DFT results

r2SCAN run on CdGa4Te8 [P-42m, No. 111] finished: V/N = 33.9 Å^3/atom
LDA run on LiSrPd4 [Cmmm] finished: V/N = 17.1 Å^3/atom
r2SCAN run on BaBe2N2 [I4/mcm, No. 140] finished: V/N = 13.4 Å^3/atom
r2SCAN run on La3Ni4Si4 [I4/mmm] finished: V/N = 18.4 Å^3/atom
r2SCAN+rVV10 run on La3SbS3 [R3c] finished: V/N = 25.9 Å^3/atom
r2SCAN run on half-Heusler NbRuSb [F-43m] finished: V/N = 19.5 Å^3/atom
r2SCAN run on TbCo2As2 [I4/mmm] finished: V/N = 15.7 Å^3/atom
r2SCAN run on RhPbP [P4/nmm, No. 129] finished: V/N = 20.0 Å^3/atom
r2SCAN run on K2MgAs2O7 [P-42_1m, No. 113] finished: V/N = 16.3 Å^3/atom
PBEsol run on LiLaSn [Pnma, No. 62] finished: V/N = 25.6 Å^3/atom
r2SCAN run on Ru4Ga2Al2Si [I4/mmm, No. 139] finished: V/N = 13.2 Å^3/atom
HSE06 run on BaSrMg4Sb4 [P-3m1, No. 164] finished: V/N = 31.3 Å^3/atom